Computed values

Hf6PtSe2 in P-62m, (10-10) surface plane, 19.2 Å film; PBEsol; specific surface energy 1.36 J m⁻²
ThCr2Si2-type As2BaRh2, (101) surface plane, 3.8 Å film; PET-MAD-S 1.6 (machine-learned potential); specific surface energy 0.97 J m⁻²
ordered Ta0.5Nb0.5P in Pc, (010) surface plane, 14.1 Å film; MACE-MPA-0 (machine-learned potential); specific surface energy 2.00 J m⁻²
CaMgSc2Zn4 in R-3m, (10-10) surface plane, 4.1 Å film; r2SCAN+rVV10; specific surface energy 1.30 J m⁻²